DFT results

crystal; space group; system; functional; result
rhombohedral ReW₃Sc; R3m, rhombohedral; -; r²SCAN, with independent particles; "extinction coefficient κ of the film at a wavelength of 365 nm 3.42; film RI at 365 nm 3.23"
half-Heusler BiRhTi; -; temperature: 600, carriers: electrons, doping: 19; r²SCAN's bands with HSE06's correction to the gap (with spin-orbit coupling); calculated energy gap including spin-orbit interaction 1.23 eV
In2AlP3; P3m1; -; r²SCANh; average volume per atom 24 A^3/atom
MoO3; P63/m; temperature: 300; r²SCAN+U; c-axis lattice thermal conductivity at 300 K from the Boltzmann transport equation with r2SCAN+U 9.29 W m-1 K-1
orthorhombic NOBF₄; Pnma, orthorhombic; -; the Bethe-Salpeter equation for an X-ray absorption spectrum (on r²SCAN's bands); BSE absorption cross-section at the first N K-edge peak 17.19 Mb
AlVO4; Cmcm; -; r2SCAN meta-GGA; average volume per atom 11 A^3/atom
monoclinic Th₃CrLu₂O₁₂; Cm, monoclinic; -; Boltzmann equation in r²SCAN; "relative coherence contribution to the lattice thermal conductivity at 300 K (BTE, r2SCAN) 15.80 %; κL,max/κL,min (r2SCAN, 300 K) 1.1; lattice thermal conductivity along the least conductive direction at 300 K (r2SCAN) 2.40 W m-1 K-1; r2SCAN average phonon linewidth-to-frequency ratio at 300 K 2.6 %; r2SCAN BTE lattice thermal conductivity at 300 K, averaged over x, y and z 2.48 W m-1 K-1"
monoclinic OsFeGd₂B₄; P2₁/m, monoclinic; -; r2SCAN meta-GGA; net magnetization 1.5 μ_B/atom